Simulation summary

Compound	Symmetry	Case	Method	Minimum surface energy among terminations of the (30−1) plane [J/m^2]	Φ_(30−1) (most stable termination) [eV]
Ti$_4$Os$_5$Ge	P2$_1$/m	face: (3 0 -1)	r²SCAN	1.93	4.92